First-principles data

## γ-SrRh2As2
DFT (r2SCAN) results
elastic constant (C11): 155 GPa
elastic constant (C12): 60.2 GPa
elastic constant (C13): 67.0 GPa
elastic constant (C33): 90.7 GPa
elastic constant (C44): 21.9 GPa
elastic constant (C66): 64.0 GPa

## ScRhO3 [P2_1/c, No. 14]
DFT (r2SCAN) results
elastic constant (C44): 64.2 GPa
elastic constant (C55): 70.3 GPa
elastic constant (C66): 64.1 GPa
elastic constant (C15): 27.7 GPa
elastic constant (C25): 20.7 GPa
elastic constant (C35): 15.5 GPa